Calculated properties

With ωB97M-V/SMD//B3LYP-D4 with no outer waters, we obtain for aqueous-phase [MoOF4(HF)] (distorted octahedral, S = 0) a Mo–F Wiberg bond index of 0.72, a Wiberg bond order from Mo to HF of 0.09 and a WBI for the terminal Mo–oxo bond of 2.01.
With ωB97M-V/SMD//B3LYP-D4 with no outer waters, we obtain for aqueous-phase [MoF(OH)3(H2O)2] (distorted octahedral, triplet) a Mo–F Wiberg bond index of 0.55, a minimum Mo–OH Wiberg bond order of 0.73, a maximum molybdenum–hydroxide bond order (Wiberg) of 0.84, a Mo–Ow Wiberg bond index (min) of 0.22 and a max. WBI(Mo–OH2) of 0.29.
With ωB97M-V/SMD//B3LYP-D4 with no outer waters, we obtain for the [MoF6]³⁻ trianion in the aqueous phase (octahedral, spin multiplicity 4) a Mo–F Wiberg bond index of 0.40.